Computed values

Q: What does DFT (r2SCAN) give for Mg₈Cu₂In (space group C2/m)?
A: The density of electronic states at ε_F is 0.38 per eV per atom.

Q: What does r2SCAN+rVV10 give for Np(HF2)F4 (space group C2/m)?
A: The c-axis electron effective mass is 30 m0.

Q: What does DFT (r2SCAN) give for YRhPd₂B (space group P4/mmm)?
A: The ⟨q_Bader⟩(Y) is 1.83 e, the ⟨q_Bader⟩(Rh) is -0.66 e, the ⟨q_Bader⟩(Pd) is -0.57 e and the ⟨q_Bader⟩(B) is -0.03 e.

Task: estimate the DFT (r2SCAN) result for LiScMgPt (space group F-43m).
Answer: density of electronic states at ε_F 0.95 per eV per atom